Computed values

Task: estimate the DFT (PBEsol) result for Mg₄LaGe₃ (space group P4/mmm, tetragonal).
Answer: formation energy per atom -0.4 eV atom⁻¹

Q: What does WC give for FeRh₂Al₄ (space group I4/mmm, tetragonal) (remark: doubtful: it includes the strain energy of another functional's geometry)?
A: The formation energy per atom is -0.7 eV atom⁻¹.

Task: estimate the BEEF-vdW result for TiMo₄Al (space group C2/m, monoclinic) (remark: doubtful: it includes the strain energy of another functional's geometry).
Answer: formation energy per atom -0.1 eV atom⁻¹

Task: estimate the TM result for Cu₈Al₃ (space group C2/m, monoclinic) (remark: doubtful: it includes the strain energy of another functional's geometry).
Answer: formation energy per atom -0.2 eV atom⁻¹

Q: What does RPA@r2SCAN give for AgAl7 (space group Fm-3m)?
A: The formation energy per atom is 0.0 eV atom⁻¹.

Q: What does PET-OMat-S (machine-learned potential) give for RhGa2 (space group Fm-3m)?
A: The formation energy per atom is -0.4 eV atom⁻¹.

Q: What does DFT (LDA) give for scheelite-type CaMoO₄ (remark: doubtful: it includes the strain energy of another functional's geometry)?
A: The formation energy per atom is -3.0 eV atom⁻¹.
Experimentally, it has a formation enthalpy of -1546.8 kJ/mol (298 K).

Task: estimate the hybrid DFT (HSE06) result for TiFeNiGa (space group F4̄3m, cubic) (remark: not the ground state; doubtful: it includes the strain energy of another functional's geometry).
Answer: formation energy per atom -0.3 eV atom⁻¹

Task: estimate the DFT (r2SCAN) result for Os₂PO₅ (space group I4₁/amd, tetragonal).
Answer: formation energy per atom -1.1 eV atom⁻¹

Task: estimate the DFT (PBEsol) result for MgAg₂SnTe₃Se (space group Ama2, orthorhombic).
Answer: formation energy per atom -0.3 eV atom⁻¹

Task: estimate the DFT (PBEsol) result for InGa₄Al₂P₇ (space group R3m, rhombohedral).
Answer: formation energy per atom -0.4 eV atom⁻¹

Q: What does DFT (LDA) give for ScAgCd₂ (space group Fm3̄m, cubic)?
A: The formation energy per atom is -0.3 eV atom⁻¹.

Task: estimate the hybrid DFT (HSE06) result for Sr₃Hf₂S₇ (space group I4/mmm, tetragonal).
Answer: formation energy per atom -1.9 eV atom⁻¹

Task: estimate the hybrid DFT (HSE06) result for In4BP5 (space group R3m).
Answer: formation energy per atom -0.1 eV atom⁻¹

Task: estimate the DFT (PBEsol) result for YFeSi (space group Pnma, orthorhombic).
Answer: formation energy per atom -0.6 eV atom⁻¹

Q: What does MACE-MPA-0 (machine-learned potential) give for baddeleyite-type HfO₂?
A: The formation energy per atom is -3.7 eV atom⁻¹.
When HfO2 (P21/c) is measured, the formation enthalpy is -1113 kJ/mol (monoclinic, 298 K).